[optB88-vdW//rev-vdW-DF2] CH3OH* dissociation to CH3O* + H* on Cl/Mo(110) with 5.3 Cl atoms/nm², 1.12 nm² of surface per periodic cell (remark: the same calculation in rev-vdW-DF2 missed its lab check on clean surfaces' barriers; the layer rearranges into a higher form than its reference, and a lower one may exist): ETS − EIS, with the adsorbed reactant as initial state = 0.55 eV, ETS − E(separately adsorbed products) = 1.70 eV, change in transition-state energy from the clean surface, with both energies relative to the gas = 0.39 eV
[hybrid DFT (HSE06)] diamond cubic Si [Fd-3m], zinc–zinc complex (Zn_Si–Zn_Si), lowest-energy configuration for each charge state: ΔE_form at ε_vol = -1.5% (hydrostatic), q = -2, EF at VBM = 65 meV, ΔE_form at ε_vol = +1.5% (hydrostatic), q = -2, EF at VBM = -72 meV, formation energy relative to the unstrained crystal at -2% biaxial strain in the (001) plane, most stable orientation, defect charge -2, Fermi energy at the valence band edge = -138 meV, formation energy relative to the unstrained crystal at +2% biaxial strain in the (001) plane, most stable orientation, defect charge -2, Fermi energy at the valence band edge = -497 meV, formation energy at -1% strain under [110] uniaxial stress relative to the unstrained crystal, charge state -2, energetically most favourable orientation, Fermi level at the valence band maximum = -180 meV, formation energy at +1% strain under [110] uniaxial stress relative to the unstrained crystal, charge state -2, energetically most favourable orientation, Fermi level at the valence band maximum = -154 meV
[r2SCAN+rVV10] rhombohedral Bi2Te3 [R-3m], K on Bi's site: closest potassium–tellurium distance, charge state 0 = 3.30 Å, displacement of K from the lattice site in charge state 0 = 0.31 Å, closest potassium–tellurium distance, charge state -2 = 3.28 Å, displacement of K from the lattice site in charge state -2 = 0.04 Å
[ωB97M-V/SMD//B3LYP-D4] 2nd intermediate of water, aided by H3PO4, cleaving the Si–N bond of SiF3–N(CH3)SiH3 (cluster model, SiCN) in aqueous solution, 3 further explicit waters, etchant at 1 mol/L, associative path; at this point: adduct: Si–N(leaving group) Wiberg bond index = 0.47, intrinsic atomic orbital (IAO) charge on the Si center = 2.00 e, q_IAO(leaving N) = -0.80 e, Wiberg index of the Si–O bond just formed = 0.64